Compound; Symmetry; Case; Method; Remark; Refractive index; Birefringence; experimental value
cubic ZrTe3O8; Ia-3, No. 206; -; HSE; of the electrons alone, at long wavelengths; 1.99; 0.000; -
rock-salt RbF; Fm-3m, No. 225; -; r²SCAN0; of the electrons alone, at long wavelengths; 1.40; 0.000; refractive index = 1.396 (at 589 nm, 298 K)
FeBr2; P-3m1; -; PBEsol+U; of the electrons alone, at long wavelengths, on the crystal relaxed again in that, with a U of 3.5 eV on Fe; 2.03; 0.294; -
zircon-type VYO4; -; r2SCAN-optimized structure; HSE; on the structure from r²SCAN, of the electrons alone, at long wavelengths; 1.94; 0.177; refractive index = 1.97 (at 800 nm), size of the birefringence = 0.2268 (single crystal, at 589 nm, positive uniaxial)
bismuthinite (Bi2S3); Pnma, No. 62; using r2SCAN+D4 cell and atomic positions; r²SCAN; of the electrons alone, at long wavelengths; 3.41; 0.562; -
orthorhombic MnTbO3; -; -; RPBE; of the electrons alone, at long wavelengths; 2.66; 0.163; -
calcite (CaCO3); -; -; revPBE; of the electrons alone, at long wavelengths; 1.63; 0.182; refractive index = 1.59 (powder, mean index), size of the birefringence = 0.172 (chalk pigment)
scheelite-type BaWO4; I41/a; on the r2SCAN+rVV10 structure; r²SCAN; of the electrons alone, at long wavelengths; 1.82; 0.00105; refractive index = 1.84 (tetragonal, at 1064 nm)
green phase CuTm2BaO5; -; -; RPBE; of the electrons alone, at long wavelengths; 2.48; 0.500; -
rutile ZnF2; P42/mnm; -; PBE0; of the electrons alone, at long wavelengths; 1.51; 0.0318; refractive index = 1.497 (rutile, single crystal)
trigonal TaGa3Ca3Si2O14; P321, No. 150; -; r²SCAN; of the electrons alone, at long wavelengths; 1.81; 0.0683; -
ZnMoO4; P-1; -; r²SCAN+D3; "D3 may have made this false; of the electrons alone, at long wavelengths"; 1.89; 0.0615; -